tetragonal tin lead oxide (Sn3Pb5O8) [I4mm] / rSCAN / spectral reflectance at 589 nm 22.58 % / refractive index at 589 nm 2.809 / k (589 nm) 0.060 / refractive index at 193 nm 1.549 / k (193 nm) 1.304
VWZr2C4 [R-3m] / DFT-PBEsol / spectral reflectance at 589 nm 47.30 % / refractive index at 589 nm 3.178 / k (589 nm) 2.582 / refractive index at 193 nm 2.163 / k (193 nm) 2.323
tetragonal vanadium boride (V3B2) [P4/mbm], -1.6% biaxial strain in the (001) plane / DFT-r2SCAN (remark: doubtful: two programs disagree under PBEsol) / spectral reflectance at 589 nm 54.52 % / k (589 nm) 3.240 / k (193 nm) 2.297
tetragonal VBSbO [P4/nmm], on the lattice of VBAsO / DFT-PBEsol / spectral reflectance at 589 nm 57.53 % / refractive index at 589 nm 2.808 / k (589 nm) 3.456 / refractive index at 193 nm 1.283 / k (193 nm) 1.961
rhombohedral Ag3LiNaKP2 [R3m], on the lattice of KNaLiAu3P2 / DFT-r2SCAN (remark: doubtful) / spectral reflectance at 589 nm 39.13 % / k (589 nm) 1.306
hexagonal NiRu7 intermetallic [P-6m2], -1.5% biaxial strain in the (10-10) plane / WC / spectral reflectance at 589 nm 70.62 % / refractive index at 589 nm 4.826 / k (589 nm) 5.637 / refractive index at 193 nm 0.751 / k (193 nm) 2.646
rhombohedral Rh3In4 intermetallic [R-3m] / DFT-PBEsol / spectral reflectance at 589 nm 53.74 % / refractive index at 589 nm 2.083 / k (589 nm) 2.917 / refractive index at 193 nm 1.736 / k (193 nm) 2.210
2H-silver aluminate, +2.4% biaxial strain in the (11-20) plane, other dimensions held / HSE06+BSE / spectral reflectance at 589 nm 18.07 % / refractive index at 589 nm 2.479
tetragonal Ni2SrBa3P2O12 [P-4m2] / DFT-PBEsol (remark: doubtful: two programs disagree under PBEsol) / spectral reflectance at 589 nm 19.01 % / k (589 nm) 1.043
tetragonal potassium copper gold iodide (K2CuAuI6) [I4/mmm] / DFT-r2SCAN (remark: doubtful: two programs disagree under PBEsol) / spectral reflectance at 589 nm 17.72 % / refractive index at 589 nm 1.310 / k (589 nm) 1.016
MnP-type ruthenium monophosphide / DFT-r2SCAN / spectral reflectance at 589 nm 44.46 % / refractive index at 589 nm 4.037 / k (589 nm) 1.924 / refractive index at 193 nm 2.563 / k (193 nm) 2.659
Ir4CoAl5 [P4/mmm], +2.4% biaxial strain in the (001) plane, other dimensions held / DFT-PBEsol / spectral reflectance at 589 nm 49.62 % / refractive index at 589 nm 2.688 / k (589 nm) 2.782 / refractive index at 193 nm 2.698 / k (193 nm) 1.888
orthorhombic MgCd5STe5 [Pmm2] / M05 / spectral reflectance at 589 nm 18.28 % / refractive index at 589 nm 2.494 / k (589 nm) 0.000 / refractive index at 193 nm 2.590 / k (193 nm) 2.164
tetragonal TaW4Mo5 intermetallic [P4/mmm] / LAK / spectral reflectance at 589 nm 53.90 % / refractive index at 589 nm 3.461 / k (589 nm) 3.183 / refractive index at 193 nm 1.314 / k (193 nm) 3.554
orthorhombic Cd3MgSe3Te [Pmm2] / N12 / spectral reflectance at 589 nm 36.49 % / refractive index at 589 nm 3.983 / k (589 nm) 0.504 / refractive index at 193 nm 1.364 / k (193 nm) 1.726
monoclinic VMo2 intermetallic [P21/m] / DFT (LDA) / spectral reflectance at 589 nm 62.71 % / refractive index at 589 nm 3.971 / k (589 nm) 4.229 / refractive index at 193 nm 0.735 / k (193 nm) 2.872